Computed values

| Compound | Functional | Remark | d(ad–Si), shortest, most stable site [Å] | Adatom height at the lowest-energy site, relative to the outermost atom of the clean surface [Å] | net atomic charge from Bader analysis at the most stable site [e] | abs(m<sub>s</sub>) of the adatom from Hirshfeld partitioning, lowest-energy adsorption site [μ_B] |
|---|---|---|---|---|---|---|
| single hydrogen adatom on the clean (100) surface of silicon with a p(2×2) buckled-dimer reconstruction | r2SCAN+rVV10 | - | 1.49 | 1.13 | -0.66 | 0.00 |
| Co/NiSi(010) (single adatom, clean surface, Pnma setting with b shortest) | r2SCAN+rVV10 | functionals disagree on its spin; the thin slab distorts; the surface is metastable, as it has a lower form | 2.23 | 0.43 | -0.24 | 1.12 |